Simulation summary

PBEsol ΔSCF on r2SCAN+rVV10 geometries gives a Mn atom (in HMnO; bonded to O, and to 2 O of the surface) of the adsorbed product of the step O-Mn(EtCp)* + H2O → O-Mn(OH)* + EtCpH (earlier: Mn(EtCp)2 binds at O-H and loses EtCp as EtCpH) on hydroxylated α-cristobalite SiO2(101) (single silanols, 4.9 OH/nm²) (0.61 nm⁻² coverage) (remark: its lab check passed, but had no case like this; its calibration, in a metal, may not carry over; the product may have lower forms; less sure, as electrons probably drifted into a level that the hole pulls down; about the mean of a spin-split line; less sure for a transition metal in a compound) a Mn 2p3/2 binding energy (referenced to the vacuum level of the adsorbate-free surface, calibrated to one measured line) of 647.61 eV.